Calculated properties

Task: estimate the TASK result for substitutional C on an O site near the amorphous HfO2/amorphous InGa3Zn2O8 interface (at a depth of 1.9 Å in amorphous InGa3Zn2O8 from interface 1) (remark: one site in one model; the glass itself may hold the carrier; includes a wider rearrangement of the stack; the same calculation in HSE06 missed its lab check).
Answer: +4/+2 trap level above the valence band edge of amorphous InGa3Zn2O8 2.57 eV and +2/-2 trap level above the valence band edge of amorphous InGa3Zn2O8 2.56 eV

Q: What does HSE06 give for substitutional Ga on an Al site near the amorphous Al2O3/amorphous InGa3Zn2O8 interface (4-coordinated site (all O) in amorphous Al2O3, 0.3 Å away from interface 2) (remark: one site in one model; a metastable level; involves a charge at which the stack's own anions bond to each other; this method missed its lab check)?
A: The +2/+1 trap level above the valence band edge of amorphous InGa3Zn2O8 is 1.38 eV, the trap level (+2/+1) below EC of a-InGa3Zn2O8 is 1.48 eV, the +2/+1 trap level above the valence band edge of amorphous Al2O3 is 1.01 eV and the trap level (+2/+1) below EC of a-Al2O3 is 4.43 eV.